Calculations on Y4Ir2CuAg [P4/mmm] with DFT-r2SCAN yield a B_0 of 106 GPa.